crystal  symmetry  case  theory  remark  result  experiment
HfBaS3  #62  -  hybrid DFT (HSE06)  -  calculated band gap 2.04 eV  -
ScOF  #29  temperature: 300  DFT (r2SCAN)  -  lattice thermal conductivity along c at 300 K by the Boltzmann equation in r2SCAN 5.36 W/(m K)  -
Th2NdAs4  #122  -  DFT (r2SCAN)  -  formation energy -1.49 eV/atom  -
Mo2Hg2O7  #2  -  DFT (PBEsol)  -  shear modulus 11 GPa; Young's modulus 28 GPa  -
Nb2HgO6  #60  -  DFT (r2SCAN)  -  shear modulus 38 GPa; Young's modulus 103 GPa  -
InSI  Pnma  -  r2SCAN+rVV10  -  density 4.29 g/cm³; energy above competing phases 93 meV/atom; cohesive energy 3.00 eV/atom  InSI (tetragonal): density 4.11 g/cm³ (experimental density, not X-ray)
YB2C4  Cmmm  (001) surface  DFT (r2SCAN)  -  surface energy 1.52 J/m2  -
LiNbO3-type TiNiO3  -  -  r2SCAN, with HSE06's ε∞  -  highest vibration at Γ, with the longitudinal shift 809 cm⁻¹; static birefringence 1.05  -
Nb2Ti3C3N2  #186  (20-27) slab  DFT (r2SCAN)  -  surface energy 2.57 J/m2  -
PbCaSrSe3  #107  -  hybrid DFT (HSE06)  -  calculated band gap 1.71 eV  -
Mo2S  #129  -  DFT (r2SCAN)  -  shear modulus 38 GPa; Young's modulus 98 GPa  -
Au3Ag3Ge10P12  #160  (01-12) slab  r2SCAN+rVV10  may be polar  surface energy 1.00 J/m2  -
VBa2N3  #64  -  hybrid DFT (HSE06)  -  calculated least direct gap 2.40 eV  -
SiO(SeO3)  P21/c  -  G₀W₀@r2SCAN  -  calculated least direct gap by G0W0, before the exciton 7.48 eV  -
Ga2BaO4  #33  (210) slab  DFT (r2SCAN)  -  surface energy 1.02 J/m2  -
NbTaBaO6  #10  -  r2SCANh, of the electrons alone, at long wavelengths  -  birefringence 0.206; refractive index 2.115  -
HgAsP  P41212  temperature: 600, bands: hse06, carriers: holes, doping: 19  perturbation theory (r2SCAN)  -  electronic permittivity, as AMSET was given it 13.6  -
GeSi2  #148  -  HSE06+D3  -  calculated band gap 0.90 eV  -
AlGaTl2Te4  #121  -  DFT (r2SCAN)  -  density 6.61 g/cm³; energy above competing phases 1 meV/atom; cohesive energy 2.97 eV/atom  -
Bi2K4O  #139  -  DFT (r2SCAN)  -  least plasma energy over polarisations 0.64 eV; ratio of the second-greatest to the greatest of the three principal plasma energies 1; share of sunlight that a flat surface absorbs 41 %; transmittance of daylight through a film 10 nm thick 79 %; plasmonic quality −ε1/ε2 at 633 nm 1.65; reflectance at 633 nm 60 %  -
AgCl  P4/nmm  -  r2SCAN+rVV10  -  calculated least direct gap 2.15 eV  AgCl (Fm-3m): smallest direct gap 5.15 eV
IrLaO3  #62  -  DFT (r2SCAN)  -  magnetic moment 0.00 μB/atom  -
AlLaTeO6  #149  (2-1-12) slab  DFT (r2SCAN)  -  ionization potential 6.80 eV  -
ordered Hg0.8Zn0.2Br2  #166  -  r2SCAN+rVV10  -  volume 28.5 Å³/atom  -